Calculated properties

Crystal & Case & Method & Remark & Result \\
\hline
cleavage of the Ge–O bond by H₃PO₄ in water for the Ge(OH)₂F-OSiH₃ cluster model of oxidized SiGe & 3 added explicit waters, c(etchant) = 1 mol/L, along the associative path & PBE0-D3(BJ)/SMD//B3LYP-D4 & this method missed its lab check & Gibbs energy of the first intermediate relative to the separated reactants (adduct, 25 °C) -11.7 kJ/mol \\
aqueous cleavage of the Si-O bond of Si(OSiH3)2(CH3)-OSiH3 (a cluster model of a low-k organosilicate) by water (helped by F⁻) & 3 added explicit waters, c(etchant) = 1 mol/L, along the associative path & ωB97M-V/SMD//B3LYP-D4 & this method missed its lab check & Gibbs energy of the first intermediate relative to the separated reactants (adduct, 25 °C) 62.6 kJ/mol; Gibbs energy of the second transition state relative to the separated reactants (2 H transfers, 25 °C) 93.2 kJ/mol; Gibbs energy of the second intermediate relative to the separated reactants (adduct, 25 °C) 77.8 kJ/mol; Gibbs energy of the third transition state relative to the separated reactants (Si-O breaks and H transfer, 25 °C) 79.7 kJ/mol \\
attack of aqueous F⁻ that breaks the Si–Si bond of the SiGe cluster model SiF₃-Si(SiH₃)₂GeH₃ & 3 added explicit waters, c(etchant) = 1 mol/L, along the associative path & ωB97M-V/SMD//B3LYP-D4 & this method missed its lab check & Gibbs energy of the first intermediate relative to the separated reactants (adduct, 25 °C) -25.5 kJ/mol; Gibbs energy of the second transition state relative to the separated reactants (Si-O forms, 25 °C) -5.8 kJ/mol; Gibbs energy of the second intermediate relative to the separated reactants (adduct, 25 °C) -16.2 kJ/mol; Gibbs energy of the third intermediate relative to the separated reactants (with the bond broken and a new group on the center, 25 °C) 0.8 kJ/mol; Gibbs energy of the product complex relative to the separated reactants (25 °C) -120.2 kJ/mol \\
aqueous cleavage of the Si-Si bond of SiF₃-SiH₂PH₂ (a cluster model of phosphorus-doped silicon) by HF₂⁻ & 3 added explicit waters, c(etchant) = 1 mol/L, along the associative path & DLPNO-CCSD(T)/CBS//B3LYP-D4 plus ωB97M-V/SMD solvation & this method missed its lab check & Gibbs energy of the first intermediate relative to the separated reactants (adduct, 25 °C) -11.8 kJ/mol; Gibbs energy of the second transition state relative to the separated reactants (Si-F forms and H transfer, 25 °C) 16.6 kJ/mol; Gibbs energy of the second intermediate relative to the separated reactants (adduct, 25 °C) 6.8 kJ/mol; Gibbs energy of the third transition state relative to the separated reactants (Si-Si breaks, 25 °C) 47.9 kJ/mol; Gibbs energy of the third intermediate relative to the separated reactants (with the bond broken and a new group on the center, 25 °C) 26.1 kJ/mol; Gibbs energy of the product complex relative to the separated reactants (25 °C) -148.8 kJ/mol \\
attack of HF₂⁻, accompanied by NH₄⁺, that cleaves the W–O bond of WO₂(OH)-OWO₂OH (a molecular model of WO₃) in water & with 3 extra waters treated explicitly, 1 mol L⁻¹ preassembled etchant, metal first coordinates the incoming group & LC-ωPBE-D3(BJ)/SMD//B3LYP-D4 & this method missed its lab check; includes the metal's uptake of water; the metal may hold too few waters; forms with a further bridge, which can be much lower, were left out & Gibbs energy of the first intermediate relative to the separated reactants (with the bond whole and a new group other than water on the metal, 25 °C) -76.1 kJ/mol; Gibbs energy of the second transition state relative to the separated reactants (W-F forms and H transfer, 25 °C) -51.4 kJ/mol; Gibbs energy of the second intermediate relative to the separated reactants (with the bond whole and a new group other than water on the metal, 25 °C) -105.7 kJ/mol; Gibbs energy of the product complex relative to the separated reactants (25 °C) -72.7 kJ/mol \\
the aqueous cleavage of the Si-O bond of SiF3-OSi(OH)F2 (a cluster model of SiO2) by HF2⁻ & 3 further explicit waters, etchant at 1 mol/L, associative path & ωB97M-V/C-PCM//B3LYP-D4 & this method missed its lab check & Gibbs energy of the first intermediate relative to the separated reactants (adduct, 25 °C) -44.2 kJ/mol \\
aqueous cleavage of the Sn-O bond of Sn(OH)3-OIn(OH)2(H2O) (a cluster model of an oxide of In, Ga, Zn or Sn, such as IGZO or ITO) by HF with H3O⁺ & with 3 extra waters treated explicitly, 1 mol L⁻¹ preassembled etchant, metal first coordinates the incoming group & LC-ωPBE-D3(BJ)/SMD//B3LYP-D4 & this method missed its lab check; includes the metal's uptake of water; the metal may hold too few waters; forms with a further bridge, which can be much lower, were left out & Gibbs energy of the first intermediate relative to the separated reactants (with the bond whole and a new group other than water on the metal, 25 °C) -177.1 kJ/mol; Gibbs energy of the second intermediate relative to the separated reactants (with the bond whole and a new group other than water on the metal, 25 °C) -124.7 kJ/mol; Gibbs energy of the third transition state relative to the separated reactants (Sn-O breaks, 25 °C) -123.7 kJ/mol; Gibbs energy of the product complex relative to the separated reactants (25 °C) -154.4 kJ/mol \\
F⁻-induced Si–Ge bond scission in the SiGe model cluster SiF₃-Ge(GeH₃)₃ in water & 3 added explicit waters, c(etchant) = 1 mol/L, along the associative path & LC-ωPBE-D3(BJ)/SMD//B3LYP-D4 & this method missed its lab check & Gibbs energy of the first intermediate relative to the separated reactants (adduct, 25 °C) -13.7 kJ/mol; Gibbs energy of the second transition state relative to the separated reactants (Si-O forms, 25 °C) 9.7 kJ/mol; Gibbs energy of the second intermediate relative to the separated reactants (adduct, 25 °C) -5.9 kJ/mol; Gibbs energy of the third transition state relative to the separated reactants (Si-Ge breaks, 25 °C) 39.8 kJ/mol; Gibbs energy of the third intermediate relative to the separated reactants (with the bond broken and a new group on the center, 25 °C) 23.7 kJ/mol; Gibbs energy of the fourth transition state relative to the separated reactants (H transfer, 25 °C) 22.9 kJ/mol \\